Calculated properties

Q: What does DFT-PBEsol give for Ir2CrTe4 (C2/m)?
A: The average Ir-site bond length (7 nearest neighbors) is 2.691 Å.